Simulation summary

Calculations on a lithium interstitial in alpha-quartz silica [P3₂21] (M_tot = 1 μ_B at q = 0, M_tot = 0 μ_B at q = -1) with HISS (remark: one charge is never the lowest (negative U)) yield a ΔQ (0/-1) of 11.66 amu^½ Å and a maximum ionic displacement between the 0 and -1 charge states of 1.47 angstrom.

Calculations on a pair made of a silicon vacancy and a hydrogen interstitial in c-silicon (M_tot = 0 μ_B at q = +1, M_tot = 1 μ_B at q = 0) with DD-r²SCAN yield a ΔQ (+1/0) of 3.66 amu^½ Å and a maximum ionic displacement between the +1 and 0 charge states of 0.35 angstrom.

With DFT-HSE06, we obtain for rhenium on the hafnium site in monoclinic hafnium oxide [P2₁/c] (spin-polarized, total moment 3 μB at charge state -2 and 2 μB at charge state -3, not the lowest-energy structure but a metastable one at charge state -3) (remark: one charge is never the lowest (negative U); the spin is unsure) a ΔQ (-2/-3) of 3.55 amu^½ Å and a maximum ionic displacement between the -2 and -3 charge states of 0.20 angstrom.

Calculations on Ir on Si's site in beta-Si3N4 [P63/m] (net spin 0 μB at charge -3 and 1 μB at charge -4) with DFT-r2SCAN (remark: an unsure charge correction) yield a ΔQ (-3/-4) of 3.80 amu^½ Å and a maximum ionic displacement between the -3 and -4 charge states of 0.23 angstrom.

With HISS, we obtain for arsenic on the oxygen site in monoclinic gallium oxide (O site, CN = 3 (Ga), d_avg = 1.91 Å, M = 0 μB (q = +1), 1 μB (q = 0), metastable at q = +1) (remark: one charge is never the lowest (negative U)) a ΔQ (+1/0) of 5.45 amu^½ Å and a maximum ionic displacement between the +1 and 0 charge states of 0.78 angstrom.

With DD-r²SCAN, we obtain for sulfur on the silicon site in 4H-silicon carbide (k configuration on the Si sublattice, M(q = +2) = 0 μ_B, M(q = +1) = 1 μ_B) (remark: the same atoms are lower as another defect) a ΔQ (+2/+1) of 2.05 amu^½ Å and a maximum ionic displacement between the +2 and +1 charge states of 0.40 angstrom.

With HISS, we obtain for a gallium–nitrogen divacancy in wurtzite gallium nitride (M_tot = 1 μ_B at q = +3, M_tot = 2 μ_B at q = +2) (remark: the spin is unsure; may be a broken-symmetry spin state) a ΔQ (+3/+2) of 2.02 amu^½ Å and a maximum ionic displacement between the +3 and +2 charge states of 0.19 angstrom.

Calculations on an N vacancy near the interface of Si₃N₄ deposited on the polar faces of Al₀.₂₅Ga₀.₇₅N (3.7 Å inside the a-Si₃N₄ layer, measured from interface 2 with the N-face (0001̄) of Al₀.₂₅Ga₀.₇₅N, site bonded to 3 Si atoms) with DFT-HSE06 (remark: one site in one model; a metastable level; includes a wider rearrangement of the stack; the carrier is trapped on other atoms nearby; not converged with the cell's size; this method missed its lab check; includes rebonding) yield a ΔQ (+1/0) of 13.1 amu^½ Å.

Calculations on gallium on the phosphorus site in ZB indium phosphide (M_tot = 1 μ_B at q = -1, M_tot = 0 μ_B at q = -2) with DFT-HSE06 yield a ΔQ (-1/-2) of 3.02 amu^½ Å and a maximum ionic displacement between the -1 and -2 charge states of 0.12 angstrom.